When Pb2Mg2SSe3 (P4mm, no. 99) (at 6 GPa) is calculated with r2SCAN, the V/N is 22.6 Å3/atom. When Al4SiO8 (C2/m, no. 12) is calculated with r2SCAN, the hole effective mass (harmonic mean over directions) is 5.914 m_e. We ran HSE12s on Ta6V2Pd (Immm, no. 71) and found that its V/N is 16.6 Å3/atom. When Zr2NiSbP (P63/mmc) (+3.6% biaxial strain in the (0001) plane) is calculated with MACE-MPA-0 (machine-learned potential), the elastic strain energy is 26.61 meV per atom and the avg. in-plane stress (+ = tension) is 5.919 GPa. We ran vdW-DF3-opt1 on La4Y2Si3Se3 (C2/m, no. 12) (remark: doubtful: it includes the strain energy of another functional's geometry) and found that its E_f is -1.34 eV per atom. We ran r2SCAN+rVV10 on Sn4H8N2S2 (C2/c, no. 15) (+2% equibiaxial strain in (001), other strain components zero) and found that its average nearest-neighbor distance is 1.769 angstrom, its minimum first-shell distance around H is 1.706 angstrom and its longest H–X distance (X = first-shell neighbor) is 1.719 angstrom. We ran r2SCAN on RbCuF6 (R-3m, no. 166) and found that its hole effective mass (harmonic mean over directions) is 4.107 m_e. When TaRu2Co (Pmm2) is calculated with r2SCAN+rVV10, the E_f is -0.15 eV per atom.